{"compound": "non-crystalline Al2O3 with 7.2 surface OH groups per square nanometer", "system": "reaction Hthd → thd* + H* (by O-H scission; Hthd = 2,2,6,6-tetramethyl-3,5-heptanedione (enol)), supercell area 2.22 nm², p_gas = 10 Pa", "method": "transition-state theory on optB88-vdW//r²SCAN+rVV10", "remark": "r2SCAN+rVV10 missed its lab check on sticking probabilities; one patch of a glass that a learned potential made; the product can fall back, so it assumes a further step that takes 1 s; the slab has a lower form; with estimated vibrations", "log₁₀ of the net reaction rate per surface site (s⁻¹) at 150 °C, side reactions ignored": -11.2, "log₁₀ of the net reaction rate per surface site (s⁻¹) at 250 °C, side reactions ignored": -9.7, "log₁₀ of the net reaction rate per surface site (s⁻¹) at 350 °C, side reactions ignored": -10.4, "log₁₀ of the net reaction rate per surface site (s⁻¹) at 450 °C, side reactions ignored": -11.2}
{"compound": "cleavage of the Hf–O bond by HBr in water for the Hf(OH)3-OHf(OH)3 cluster model of HfO2", "system": "via initial addition of the incoming ligand to the metal, 1 M etchant as a preformed complex, 3 added explicit waters", "method": "LC-ωPBE-D3(BJ)/SMD//B3LYP-D4", "remark": "this method missed its lab check; the change with temperature is unreliable; the metal has fewer neighbors than in many solids, so may react far more easily than its film; the metal may hold too few waters; ωB97M-V's barriers on metals are below measured ones; forms with a further bridge, which can be much lower, were left out", "log10 k (Eyring, per bond, k in s⁻¹, 80 °C, 1 M preassociated etchant)": 4.2}
{"compound": "organosilicate glass (SiCOH) with one methyl group to three Si (modelled as Si30C10O55H30)", "system": "one CH4 molecule, at one cell's bottleneck, centred 1.53 Å from the nearest atom of the undisturbed glass, closest contact H to H 2.12 Å", "method": "r²SCAN+rVV10", "remark": "the glass is a bond-switching model; a lower path may be missing", "jump distance [Å]": 7.4, "largest net atomic displacement in the glass network on barrier crossing [Å]": 2.3, "energy barrier for that single jump from its higher-energy side at coarser settings [eV]": 0.30, "migration energy Em for that individual jump from its deeper side, computed with coarser settings [eV]": 0.97}
{"compound": "Ru(0001) surface with a 1/4 ML p(2×2) oxygen adlayer in hcp hollow sites", "system": "Cl atom (bonded to Si, and to Ru of the surface) of intact adsorbed SiH3Cl, areal coverage of 0.99 per square nanometer", "method": "r²SCAN on r²SCAN+rVV10 geometries", "remark": "at best metastable, as a reacted form is lower", "ground-state QTAIM charge of Cl [e]": -0.71, "QTAIM charge of Cl in the presence of the core hole, including the hole's charge [e]": -0.10, "extra electrons in the adsorbate's Bader volumes with the core hole relative to the ground state (overestimate of charge transfer)": 0.39}
{"compound": "ScAgGe", "space_group": "P-62m", "system": "relaxed using the r2SCAN functional", "method": "LAK", "(ρ₀λ)_a, constant mean free path [×10⁻¹⁶ Ω m²]": 147, "c-axis ρ₀λ figure of merit in the constant-mean-free-path approximation [×10⁻¹⁶ Ω m²]": 49.0, "resistivity-mean free path product ρλ in the constant-λ approximation (from the orientationally averaged conductivity) [×10⁻¹⁶ Ω m²]": 88.3}
{"compound": "a 6-atom Cu cluster on Rh(111)", "system": "unreacted with the surface", "method": "r²SCAN+rVV10", "remark": "this method missed its lab check; the slab's magnetism may be an artefact", "energy of the heaped or upright form less the flat-lying form [eV]": 0.98}
{"compound": "Si2ON2", "space_group": "Cmc21", "system": "C on N's site", "method": "DD-RSH-CAM", "shortest C–Si separation, defect charge +1 [Å]": 1.87, "displacement of C from the lattice site in charge state +1 [Å]": 0.04, "shortest C–Si separation, defect charge 0 [Å]": 1.81, "displacement of C from the lattice site in charge state 0 [Å]": 0.05, "shortest C–Si separation, defect charge -1 [Å]": 1.74, "displacement of C from the lattice site in charge state -1 [Å]": 0.15}
{"compound": "V_O near the a-HfO2/a-InGaZnO4 interface", "system": "0.5 Å into the amorphous InGaZnO4 from interface 2, total charge +2, reaction: H in the O vacancy + H on a nearby anion → the vacancy + H2", "method": "HISS + transition-state theory with a kT/h prefactor", "remark": "one path at one site in one model; the reactants have a lower arrangement; not checked against measurements", "log10 of the forward rate constant (s⁻¹) from the ZPE-corrected barrier at 125 °C": 5.2, "log10 of the forward rate constant (s⁻¹) from the ZPE-corrected barrier at 400 °C": 8.6}
{"compound": "free pair of neutral technetium and tungsten atoms", "system": "lowest electronic state found, classical scattering, repulsive part of the potential, vs. center-of-mass energy", "method": "scalar-relativistic LDA", "remark": "not checked against measurements", "diffusion cross-section Q⁽¹⁾ at E = 100 eV [Å²]": 4.56, "diffusion cross-section Q⁽¹⁾ at E = 300 eV [Å²]": 3.17, "diffusion cross-section Q⁽¹⁾ at E = 1000 eV [Å²]": 1.91, "diffusion cross-section Q⁽¹⁾ at E = 3000 eV [Å²]": 1.08}
{"compound": "Gd-doped tetragonal (P42/nmc) Hf0.5Zr0.5O2 with Gd on 6.25% of cation sites and compensating vacancies on 1.56% of O sites", "system": "in-plane lattice fixed to the polar phase's (111) plane at +2% biaxial strain, most stable orientation of this phase, one Hf15Zr15Gd2O63 special quasirandom structure", "method": "r²SCAN+rVV10", "remark": "this method missed its lab check; the tetragonal cell is distorted, and is tetragonal only on average", "mean static relative permittivity at constant strain": 33.6, "out-of-plane static dielectric constant (constant strain, fourfold axis ~55° from the surface normal)": 31.9, "ε_min^S (static, smallest principal value)": 19.9, "intermediate principal component of the static permittivity tensor (clamped)": 35.5, "highest principal component of the static clamped-strain permittivity": 45.3}
{"compound": "bare platinum(111)", "system": "reaction [C4H9S]* + Hf(NMe2)4 → NMe2* + [C4H9S]Hf(NMe2)3 (Hf(NMe2)4 = tetrakis(dimethylamido)hafnium) at a full inhibitor layer of butanethiol (bound by BuSH → C4H9S* + ½ H2; 5.4 per nm²), less one molecule per cell,, in-plane cell area 1.67 nm²", "method": "rev-vdW-DF2//r²SCAN+rVV10", "remark": "not checked against measurements; a surface atom is drawn up, over an unknown barrier; from a constrained structure, not a true saddle", "ΔE‡ relative to the separated reactants [eV]": 2.60, "activation energy from the adsorbed state [eV]": 3.29}
{"compound": "gaseous Pd(MeCp)2", "method": "ωB97M-V//PBE0-D3(BJ)", "remark": "a ground state's spin is unsure", "ground-state spin multiplicity (2S+1)": 3}
{"compound": "free pair of neutral lithium and ruthenium atoms", "system": "lowest electronic state found, classical scattering, repulsive part of the potential, vs. center-of-mass energy", "method": "scalar-relativistic LDA", "remark": "not checked against measurements", "diffusion cross-section Q⁽¹⁾ at E = 100 eV [Å²]": 1.86, "diffusion cross-section Q⁽¹⁾ at E = 300 eV [Å²]": 1.00, "diffusion cross-section Q⁽¹⁾ at E = 1000 eV [Å²]": 0.443, "diffusion cross-section Q⁽¹⁾ at E = 3000 eV [Å²]": 0.172}
{"compound": "bare tungsten(110)", "system": "methoxytrimethylsilane adsorbed, in-plane cell area 1.13 nm²", "method": "r²SCAN+rVV10", "difference in cell dipole moment, after minus before adsorption (positive if its positive end points outward) [e Å]": 0.85, "Φ(with adsorbate) − Φ(without adsorbate) [eV]": -1.36, "ZPE correction to E_ads [eV]": 0.00, "ΔS_ads (harmonic, 250 °C, 1 bar) [J/(mol K)]": -193}
{"compound": "gaseous Ge(OH)(Me-amd)", "system": "name: (N,N'-dimethylacetamidinato)(hydroxo)germanium", "method": "binary-encounter-Bethe (BEB) theory on Hartree-Fock orbitals with an ωB97M-V threshold", "remark": "not checked against measurements", "electron-impact ionization rate constant (Maxwellian EEDF, Te = 2 eV) [m³/s]": 7.4e-16, "electron-impact ionization rate constant (Maxwellian EEDF, Te = 3 eV) [m³/s]": 4.6e-15, "electron-impact ionization rate constant (Maxwellian EEDF, Te = 5 eV) [m³/s]": 2.6e-14, "electron-impact ionization rate constant (Maxwellian EEDF, Te = 10 eV) [m³/s]": 1.3e-13}
{"compound": "monoclinic ZrO2", "space_group": "P21/c", "system": "rhenium replacing zirconium (Re_Zr), N↑ − N↓ equivalent to 0 μB at q = -3 and 1 μB at q = -4, higher-lying local minimum at q = -3", "method": "DD-r²SCAN", "remark": "one charge is never the lowest (negative U); a lower electronic state was found; the host also self-traps holes; such values missed their lab check", "Eem for hole capture at q = -4 (vertical, if radiative) [eV]": 3.49, "vertical photoionization energy for hole emission from charge state -3 [eV]": 5.50}